Computed values

We ran r2SCAN on Co11 Pb3 Si2 [#123] (remark: doubtful: the cell and its end members may not have kept one structure) and found that its energy of mixing from Co11Si5 and Co11Pb5 in the Pm-3m structure is 35.08 meV/atom.